* underdense amorphous InGaZnO4 of density 5.24 g/cm³, Ga atom (neighbours O at 1.80, 1.84, 1.86 and 1.88 Å; nearest metal Zn at 3.15 Å; 2.41 Å from the defect) at interstitial H (charge +1; as a hydroxyl; nearest metals Ga at 2.4 Å, In at 2.6 Å, Zn at 3.2 Å, Zn at 3.4 Å and Ga at 3.8 Å): HSE06 on r²SCAN geometries (remark: such values missed their lab check; a learned potential made the glass; the structure isn't a minimum in HSE06) C_Q (e²qQ/h) of ⁷¹Ga 15.9 MHz, quadrupolar asymmetry parameter η_Q 0.63